N dangling bond bonded to two Ga and one Al, close to the interface of SiO2 on polar Al0.25Ga0.75N faces, 0.8 Å into the Al0.25Ga0.75N from interface 2, the N face, (000-1), of Al0.25Ga0.75N against SiO2, total charge 0, reaction: N-H + H′2 → N-H′ + HH′; RPBE (remark: one path at one site in one model; not checked against measurements); initial-state energy relative to the isolated neutral passivated site and gas-phase H2 0.11 eV; ΔE_TS relative to a lone neutral passivated DB and H2 gas 2.44 eV; final-state energy relative to the isolated neutral passivated site and gas-phase H2 0.11 eV